Computed values

formula; symmetry; functional; result
CaHf2P3; P-3m1; DFT (r2SCAN); volume 19.8 Å³/atom
Cd(OH)Cl; P-3m1; DD-r²SCANH with spin-orbit coupling; excess of the least direct gap over the band gap by DD-r2SCANH 0.00 eV